First-principles data

Ti₄TaPd₃ (Pmmm, no. 47) by r²SCAN => 3d orbital population per Ti atom (occupied states) 2.8, occupied Ti 3d band center relative to the Fermi level -1.72 eV, 5d orbital population per Ta atom (occupied states) 4.2, occupied Ta 5d band center relative to the Fermi level -1.61 eV, 4d orbital population per Pd atom (occupied states) 9.2, occupied Pd 4d band center relative to the Fermi level -3.96 eV
YNiSb (P6₃mc, no. 186) by r²SCAN => 4d orbital population per Y atom (occupied states) 2.3, occupied Y 4d band center relative to the Fermi level -3.05 eV, 3d orbital population per Ni atom (occupied states) 9.0, occupied Ni 3d band center relative to the Fermi level -2.00 eV, 5s orbital population per Sb atom (occupied states) 1.5, occupied Sb 5s band center relative to the Fermi level -10.50 eV
Pd5GaAl2 (Pbam) by r²SCAN => 3p orbital population per Al atom (occupied states) 2.0, occupied Al 3p band center relative to the Fermi level -4.32 eV
BaAl₄O₇ (Pnma, no. 62) by r²SCAN => 5p orbital population per Ba atom (occupied states) 5.9, centroid of the occupied Ba 5p PDOS (E_VBM = 0) -10.59 eV, 3p orbital population per Al atom (occupied states) 0.7, centroid of the occupied Al 3p PDOS (E_VBM = 0) -3.61 eV, 2p orbital population per O atom (occupied states) 5.3, centroid of the occupied O 2p PDOS (E_VBM = 0) -2.61 eV
Ce₅NdN₆ (C2/m, no. 12) by r²SCAN => 2p orbital population per N atom (occupied states) 3.9, occupied N 2p band center relative to the Fermi level -2.84 eV
La₂Pt₃Al₄Sn (P4̄m2, no. 115) by r²SCAN => 3p orbital population per Al atom (occupied states) 2.1, occupied Al 3p band center relative to the Fermi level -3.13 eV, 5s orbital population per Sn atom (occupied states) 1.2, occupied Sn 5s band center relative to the Fermi level -8.16 eV, 5p orbital population per Sn atom (occupied states) 2.7, occupied Sn 5p band center relative to the Fermi level -3.68 eV
Au₂Sn (Pnma, no. 62) by r²SCAN => 5d orbital population per Au atom (occupied states) 9.7, occupied Au 5d band center relative to the Fermi level -4.70 eV, 5s orbital population per Sn atom (occupied states) 1.7, occupied Sn 5s band center relative to the Fermi level -6.99 eV, 5p orbital population per Sn atom (occupied states) 2.5, occupied Sn 5p band center relative to the Fermi level -3.86 eV
Mg2TaNi3Bi3 (Cc) by r²SCAN => 6p orbital population per Bi atom (occupied states) 4.0, centroid of the occupied Bi 6p PDOS (E_VBM = 0) -3.76 eV
BaZrSb₂ (R3̄m, no. 166) by r2SCAN+rVV10 => 5p orbital population per Sb atom (occupied states) 4.2, occupied Sb 5p band center relative to the Fermi level -2.15 eV
strontium oxide (P6₃/mmc, no. 194) by r²SCAN => 2p orbital population per O atom (occupied states) 5.4, centroid of the occupied O 2p PDOS (E_VBM = 0) -1.20 eV
TiVO₃ (R3c, no. 161) by r2SCAN+U => 3d orbital population per Ti atom (occupied states) 2.0, centroid of the occupied Ti 3d PDOS (E_VBM = 0) -5.41 eV, 3d orbital population per V atom (occupied states) 3.4, centroid of the occupied V 3d PDOS (E_VBM = 0) -1.73 eV, 2p orbital population per O atom (occupied states) 5.0, centroid of the occupied O 2p PDOS (E_VBM = 0) -5.40 eV
AgInSnSe₄ (Imma, no. 74) by r2SCAN+rVV10 => 4d orbital population per Ag atom (occupied states) 9.8, centroid of the occupied Ag 4d PDOS (E_VBM = 0) -3.21 eV, 5s orbital population per In atom (occupied states) 1.0, centroid of the occupied In 5s PDOS (E_VBM = 0) -5.84 eV, 5p orbital population per In atom (occupied states) 1.6, 5s orbital population per Sn atom (occupied states) 1.3
Y₂Ru₃Ga₄ (Fmmm, no. 69) by r²SCAN => 4p orbital population per Ga atom (occupied states) 2.1, occupied Ga 4p band center relative to the Fermi level -3.16 eV
Ba2MgPt2 (Immm) by r²SCAN => 5p orbital population per Ba atom (occupied states) 6.0, occupied Ba 5p band center relative to the Fermi level -13.98 eV, 5d orbital population per Pt atom (occupied states) 9.4, occupied Pt 5d band center relative to the Fermi level -2.98 eV
In₂GaF₅ (I4mm, no. 107) by r2SCAN+rVV10 => 5s orbital population per In atom (occupied states) 1.7, centroid of the occupied In 5s PDOS (E_VBM = 0) -1.44 eV, 5p orbital population per In atom (occupied states) 0.5, centroid of the occupied In 5p PDOS (E_VBM = 0) -3.51 eV, 4s orbital population per Ga atom (occupied states) 0.4, centroid of the occupied Ga 4s PDOS (E_VBM = 0) -7.72 eV
Ta₁₂Sn₃Sb (Pmmm, no. 47) by r²SCAN => 5s orbital population per Sb atom (occupied states) 1.4, occupied Sb 5s band center relative to the Fermi level -10.95 eV, 5p orbital population per Sb atom (occupied states) 3.4, occupied Sb 5p band center relative to the Fermi level -4.57 eV